KNaSe (Pnma) | DFT-HSE06 | calculated min. direct gap 3.03 eV